Within r²SCAN+rVV10, the polar Pca2₁ phase of ZrO2 with 6.25 cat.% Sn (in-plane lattice fixed to the polar phase's (001) plane at 0% biaxial strain, most stable orientation of this phase, one Zr30Sn2O64 special quasirandom structure) is found to have an effective coordination number of Sn of 6.4, a mean bond length of Sn of 2.112 Å, an effective coordination number of Zr of 6.7, a mean bond length of Zr of 2.146 Å, an effective coordination number of O of 3.4 and a mean bond length of O of 2.143 Å.